Computed values

PBE predicts that the (101) surface of Co2EuSi2 (space group I4/mmm) (10.9 Å slab) has a WF of 4.58 eV.

PBE predicts that the (100) surface of NiCoSi2 (space group P21) (13.2 Å slab) has a WF of 4.93 eV.

PBEsol gives Al3As2Sb (space group Imm2) an atomic volume of 24.9 Å^3/atom.

PET-MAD-S 1.6 (machine-learned potential) predicts that a two-dimensional (2D) nanosheet of Nb3TaAl4Te16 has a mixing enthalpy ΔH_mix with respect to AlNbTe4 and AlTaTe4 in the same 2D structure of -15.21 meV atom⁻¹.